Calculated properties

Q: What does harmonic transition-state theory on optB88-vdW//rev-vdW-DF2 give for the reaction cyclo[C(O)CCHCHCHCH]* → cyclo[CCCHCHCHCH]* + O* on Ir(100) (remark: the same calculation in rev-vdW-DF2 missed its lab check on barriers)?
A: The log₁₀ of the forward rate constant k_f (s⁻¹) at 200 °C is 1.9, the log₁₀ of the forward rate constant k_f (s⁻¹) at 300 °C is 4.1, the log₁₀ of the forward rate constant k_f (s⁻¹) at 400 °C is 5.6 and the log10(k_rev/s⁻¹) at 300 °C, per site at unit coverages is -1.3.

Q: What does r2SCAN give for Ar trapped at a vacancy of Co in CoSi2 (space group Fm-3m) (Ar next to 8 Si)?
A: The energy quantum of the softest of the three localised argon vibrations with the host held fixed is 27 meV, the intermediate ħω of the three localized Ar modes in a rigid host lattice is 27 meV and the ħω_max of the three Ar modes (fixed host) is 27 meV.

Q: What does r²SCAN ΔSCF on r²SCAN+rVV10 geometries give for an N atom (in C4H13N2Si; bonded to 2 C and Si) of the adsorbed product of the step N-SiH2(NEt2)* + NH2 → N-SiH(NH2)(NEt2)* + H (earlier: SiH2(NEt2)2 binds at N-H and loses NEt2 as HNEt2) on β-Si3N4(0001) slab terminated by 6.0 NH2 and 6.0 NH per square nanometer of surface (areal coverage of 0.67 per square nanometer) (remark: its lab check passed, but had no case like this; the product may have lower forms)?
A: The N 1s BE (vs. E_vac of the adsorbate-free surface, one-point calibration to experiment) is 402.50 eV, the N 1s binding energy shift relative to the substrate peak is 2.08 eV, the N 1s BE shift from the substrate line (initial-state part only) is 1.36 eV and the final-state contribution to the N 1s core-level shift relative to the substrate peak is 0.72 eV.

Task: estimate the PBEsol on rescaled r²SCAN geometries result for an iodine interstitial (I_i) in Ni3Si (space group Pm-3m, no. 221) (most stable configuration, I chemical potential from HI (reactant) and H2 (product)) (remark: not checked against measurements; the lowest interstitial has a host atom off its site, which may take a high barrier to reach; the whole cell distorts with the interstitial, so it may depend much on the cell's size; the small cell strains the interstitial, raising its energy).
Answer: dissolution energy neglecting zero-point vibrations 7.39 eV and solution energy E_sol with r²SCAN ZPE 7.41 eV

Task: estimate the HSE06 result for a substitutional sulfur impurity at the carbon site paired with a vacancy on the silicon sublattice (S_C–V_Si) in 4H-SiC (energetically preferred configuration in each charge state) (remark: the spin is unsure; not checked against measurements).
Answer: lowest principal elastic dipole moment at charge +1 and E_F = E_v (positive sign: defect expands the lattice) 8.3 eV, middle eigenvalue of the elastic dipole tensor, charge state +1, E_F at the valence band maximum (positive for lattice expansion) 13.1 eV and largest principal value of the elastic dipole tensor in charge state +1 with the Fermi level at the VBM (positive for lattice expansion) 14.6 eV

Task: estimate the r2SCAN result for CdTe (F-43m) at a substitutional I doping level of 2.3×10²⁰ cm⁻³ (Te-site dopant fraction x = 1.56%) (periodic impurity array (q = 0), undoped r2SCAN+rVV10 latt. params., w/o SOC) (remark: the same calculation in HSE06 missed its lab check).
Answer: computed band gap change of the undoped host at the same electron concentration in a jellium background -0.005 eV, shift of the absorption edge to higher energy in the dopant-free host with the same number of extra electrons in jellium 0.846 eV, optical mass m_opt with the donors replaced by host atoms and jellium at the same free-electron count 0.275 mₑ and unscreened plasma energy E_p of the undoped host with an equal conduction-electron density on a uniform positive background 1.06 eV

Q: What does harmonic transition-state theory on RPBE//rev-vdW-DF2 give for the reaction NiCl2* + SiI3* → NiCl* + SiClI3* on Ni/Si-terminated NiSi(010) (axes b < a < c) (remark: an adsorbate has partly split; a reactant or product has no intact minimum; further bonds break past the saddle)?
A: The log10 of the forward rate constant in site⁻¹ s⁻¹ at 200 °C and unit coverages is 7.7, the log10 of the forward rate constant in site⁻¹ s⁻¹ at 300 °C and unit coverages is 8.6 and the log10 of the forward rate constant in site⁻¹ s⁻¹ at 400 °C and unit coverages is 9.2.

Task: estimate the rev-vdW-DF2 result for AlO* on Al/Ru-terminated RuAl(110).
Answer: minimum adsorbate–surface Al–Ru distance 2.47 Å, nearest-neighbour distance from adsorbate Al to surface Al 2.69 Å, minimum adsorbate–surface O–Al distance 1.95 Å, minimum adsorbate–surface O–Ru distance 2.34 Å and intra-adsorbate Al–O bond length 1.89 Å

Q: What does PBEsol give for Mo diffusion along the (10-11)[1-210] symmetric tilt grain boundary in hcp Ru (remark: the same calculation in r2SCAN missed its lab check)?
A: The solute segregation energy from the preferred site in bulk ruthenium (negative for binding) is -0.25 eV.

Q: What does HSE06 + transition-state theory with r²SCAN prefactors give for H_i defect in amorphous In-Si oxide, cation ratio In:Si = 14:1 (structure 6, 152 atoms per cell) (remark: a learned potential made the glass; the activation energy is too high, to judge by measurements on In-Ga-Zn oxides)?
A: The activation energy of the defect diffusion coefficient, charge +1, 100–400 °C is 1.30 eV and the log10 D_0 (cm²/s), q = +1, 100–400 °C is -1.2.

Q: What does r²SCAN+rVV10 give for a C atom (in C8H17CoN2; bonded to 3 H and C; C-C 1.50 Å) of the adsorbed product of the step O-H* + Co(iPr-amd)2 → O-Co(iPr-amd)* + HiPr-amd (iPr-amd = N,N'-diisopropylacetamidinato) on α-cristobalite SiO2(101) with 4.9 single silanols per nm² (coverage 0.61 per nm²) (remark: the product may have lower forms)?
A: The bonded C–H distance is 1.09 Å and the z coordinate relative to the highest non-hydrogen atom of the slab without adsorbate is 4.1 Å.

Task: estimate the r²SCAN on HSE06 geometries result for a substitutional gallium impurity at the tin site paired with a substitutional tantalum impurity at the tin site (Ga_Sn–Ta_Sn) in rutile SnO2 (space group P4_2/mnm, no. 136) (charge +1, spin 1/2, about Cs symmetry, nucleus: Sn with 6 O at 2.03 to 2.21 Å, 2.21 Å from the atom with the most spin).
Answer: ∫(ρ↑ − ρ↓) dV over the atom's Voronoi cell -0.007 electrons

Q: What does r²SCAN-D4//ωB97X-D3(BJ) give for the gas-phase ion-pair formation e⁻ + Ga(OH)(Me-amd)2 → Ga(OH)(Me-amd)⁺ + Me-amd⁻ + e⁻ (Me-amd: N,N'-dimethylacetamidinato) (remark: not checked against measurements)?
A: The thermodynamic threshold energy at 0 K is 7.76 eV.

Task: estimate the r2SCAN result for C bound to the Rh vacancy in RhSi (space group Pnma, no. 62) (C adjacent to 4 Si and 1 Rh, with off-site displacement of host Si).
Answer: net Bader charge of carbon -2.52 e and C Bader volume 13.6 Å3

Task: estimate the RPBE//rev-vdW-DF2 result for the reaction Rh(acac)3(g) + 9 N2H4(g) → Rh(s) + 6 CO(g) + 21/2 H2(g) + 9 N2(g) + 9 CH4(g) (acac: acetylacetonate) (remark: this method missed its lab check, putting depositions too far uphill).
Answer: reaction energy (electronic) -6.97 eV, free energy change of the reaction at 200 °C, 1 bar of each gas -27.11 eV, free energy change of the reaction at 300 °C, 1 bar of each gas -30.47 eV and free energy change of the reaction at 400 °C, 1 bar of each gas -33.85 eV

Task: estimate the PBEsol on HSE06 geometries result for a substitutional yttrium impurity at the zirconium site paired with a vacancy on the oxygen sublattice (Y_Zr–V_O) in zircon (ZrSiO4) (charge 0, spin 1/2, about Cs symmetry, nucleus: Si with 3 O at 1.61 to 1.62 Å, with the most spin) (remark: this charge is never the stable one).
Answer: ∫(ρ↑ − ρ↓) dV over the atom's Voronoi cell 0.507 electrons